Calculated properties

Calculations on the reaction O-H* + Hf(MeCp)2Me(OMe) → O-Hf(MeCp)2Me* + MeOH (Hf(MeCp)2Me(OMe) = methoxo(methyl)bis(methylcyclopentadienyl)hafnium) at a full inhibitor layer of bis(dimethylamino)dimethylsilane (bound by SiMe2(NMe2)2 + H* → SiC4H12N* + C2H7N; 1.7 per nm²), less one molecule per cell, on amorphous HfO₂ film surface with an areal OH density of 6.7/nm² (1.19 nm² cell) with r²SCAN+rVV10 (remark: not checked against measurements; one patch of a glass that a learned potential made) yield a transition-state energy (relative to the separated reactants) of -0.36 eV, an activation barrier (from the adsorbed state) of 1.04 eV, a shift of the transition-state energy by the inhibitor (inhibited less uninhibited surface, each at its best site) of 0.35 eV and a reaction energy (from the separated reactants to the separated products) of -0.20 eV.

Calculations on the reaction aniline → C6H7N(H)* (in which the surface's O-H bond parts, with what it took from the surface in brackets) on amorphous WO3 with 4.1 OH per nm² (a model of tungsten's native oxide) (1.46 nm² cell, gas at 10 Pa) with transition-state theory on ωB97M-V//r²SCAN+rVV10 (remark: r2SCAN+rVV10 missed its lab check on sticking probabilities; no saddle was found; one patch of a glass that a learned potential made) yield a log10 of the forward rate per site in s⁻¹, ignoring the reverse reaction (250 °C) of 4.4.

Calculations on a single gas-phase pair of neutral He and Mo atoms (lowest electronic state found, relative to the separate atoms) with scalar-relativistic r²SCAN (remark: not checked against measurements) yield an interaction energy (0.07 Å apart) of 9956.7 eV, an interaction energy (0.1 Å apart) of 5813.5 eV, an interaction energy (0.125 Å apart) of 4023.9 eV, an interaction energy (0.15 Å apart) of 2915.6 eV, an interaction energy (0.2 Å apart) of 1699.6 eV and an interaction energy (0.25 Å apart) of 1102.4 eV.

Calculations on the gas-phase dissociative electron attachment e⁻ + SnHMe3 → SnHMe2 + CH3⁻ with PBE0-D3(BJ)//ωB97X-D3(BJ) (remark: not checked against measurements) yield a thermochemical threshold energy at 0 K of 2.95 eV.

Calculations on the reaction CH2C(C)CH2* → CH2C(C)CH* + H* on Al-terminated RuAl(100) precovered with 1.9 tmm per nm² (1.07 nm² cell, tmm: trimethylenemethane) with harmonic transition-state theory on r²SCAN+rVV10//rev-vdW-DF2 (remark: the same calculation in rev-vdW-DF2 missed its lab check on clean surfaces' barriers) yield a log10 of the forward rate constant in s⁻¹ (200 °C) of -5.2, a log10 of the forward rate constant in s⁻¹ (300 °C) of -2.0, a log10 of the forward rate constant in s⁻¹ (400 °C) of 0.3 and a log10 of the backward rate constant in s⁻¹ (300 °C, per site at unit coverages) of 10.7.

Calculations on the initial uptake of MoCl5 after the inhibitor bis(dimethylamino)dimethylsilane (100 Pa; a full layer wherever it stays) on bare W(110) versus amorphous Si3N4 with 4.3 NH2 and 4.3 NH per nm² (precursor at 10 Pa) with transition-state theory on optB88-vdW//r²SCAN+rVV10 (no better than guessing on published processes) (remark: r2SCAN+rVV10 missed its lab check on sticking probabilities; first steps on ideal surfaces, not a film's selectivity; one patch of a glass that a learned potential made; the slab has a lower form; this approach missed its lab check on selectivity; uptake on Si3N4 may be too high; uptake on W(110) may be too high) yield a log10 of the uptake rate on W(110) over that on Si3N4 (250 °C) of 0.0, a log10 of the uptake rate on W(110) over that on Si3N4 (400 °C) of 0.0 and a log10 of the uptake rate on W(110) over that on Si3N4 (550 °C) of 0.4.

Calculations on a Zn atom (neighbours O at 1.91, 1.98 and 2.06 Å; nearest metal Ga at 2.83 Å; 2.35 Å from the defect) at an O vacancy holding one H (charge 0; as H on metal; the missing O was bonded to 2 In and 2 Zn; nearest metals In at 2.1 Å, Zn at 2.4 Å, In at 2.4 Å, Zn at 2.6 Å and Ga at 4.1 Å) in amorphous InGaZnO4 of low density (5.24 g/cm³) with r2SCAN (remark: not checked against measurements; a learned potential made the glass; the isotropic part lacks core polarization; this form is never the stable one in HSE06) yield an isotropic ⁶⁷Zn hyperfine coupling of 67.9 MHz, a principal ⁶⁷Zn hyperfine value (smallest in size) of 60.2 MHz, a principal ⁶⁷Zn hyperfine value (middle in size) of 64.5 MHz and a principal ⁶⁷Zn hyperfine value (largest in size) of 78.9 MHz.

With HSE06 on r²SCAN geometries, we obtain for a Ga atom (bonded to 4 O; 3.71 Å from the defect) at an O vacancy holding two H (charge +2; as one H on metal and a hydroxyl; the missing O was bonded to 1 Ga and 3 Zn; nearest metals Ga at 1.7 Å, Zn at 2.1 Å, Zn at 2.2 Å, Zn at 2.7 Å and Ga at 3.0 Å) in amorphous In-Ga-Zn oxide (In:Ga:Zn = 1:3:2) (remark: such values missed their lab check; a learned potential made the glass; includes a lasting rearrangement of the glass) a quadrupole coupling C_Q of ⁷¹Ga of 21.0 MHz.

With r2SCAN, we obtain for an O atom (neighbours Ga at 1.92 Å (which has 4 O), Ga at 1.97 Å (5 O), In at 2.20 Å (6 O), In at 2.26 Å (5 O); 2.93 Å from the defect) at interstitial H (charge -1; as H on metal; nearest metals In at 1.9 Å, In at 1.9 Å, Ga at 2.7 Å, Zn at 3.0 Å and Zn at 3.0 Å) in In-Ga-Zn oxide (amorphous, 3:1:1 metal atomic ratio) (remark: such values missed their lab check; a learned potential made the glass; usually not the lowest form at this charge; includes a lasting rearrangement of the glass) a quadrupole coupling C_Q of ¹⁷O of -1.99 MHz and a field-gradient asymmetry η of 0.54.

Calculations on an Al atom (bonded to O and 2 C, and to O of the surface) of intact adsorbed AlMe2(OiPr) on α-quartz SiO2(0001) with 9.7 geminal silanols per nm² (coverage 0.70 per nm²) with r²SCAN ΔSCF on r²SCAN+rVV10 geometries (remark: its lab check passed, but had no case like this; its calibration, in a metal, may not carry over) yield a core-level Al 2p3/2 binding energy (from the vacuum level of the adsorbate-free surface, calibrated to one measured line) of 78.54 eV.

With r²SCAN+rVV10, we obtain for one Ga atom on a free-standing octahedral (1T) SnS₂ monolayer missing one S atom from the upper face and a nearest S atom from the lower face (remark: not checked against measurements; may not be converged) a barrier to pass through the sheet from where it lands of 0.49 eV.

Calculations on gaseous Co(O)H (name: hydridooxocobalt) with B2GP-PLYP-D3(BJ)//ωB97X-D3(BJ) (remark: the triplet is spin-contaminated, so the true gap may differ much) yield an electronic energy of the triplet relative to the quintet of 0.95 eV.